Computed values

Within RPBE on rescaled r2SCAN geometries, I trapped at a vacancy in W in Im-3m (vacancies in equilibrium, under 1 bar each of HI and H2, if no compound forms) (remark: not checked against measurements) is found to have a log₁₀ solubility of I (I/host atomic ratio) at 100 °C of -76.6, a log₁₀ solubility of I (I/host atomic ratio) at 400 °C of -44.8 and a log₁₀ solubility of I (I/host atomic ratio) at 800 °C of -30.0. The I interstitial (I_i) in titanium nitride in Fm-3m, No. 225 (I_N plus the kicked-out N atom, p_I2 = 1 bar, competing compounds not considered) was studied in r2SCAN+rVV10 on rescaled r2SCAN geometries (remark: not checked against measurements; the small cell strains the interstitial, raising its energy), where its log₁₀ solubility of I (I/host atomic ratio) at 100 °C equals -206.8, its log₁₀ solubility of I (I/host atomic ratio) at 400 °C equals -116.7 and its log₁₀ solubility of I (I/host atomic ratio) at 800 °C equals -74.9.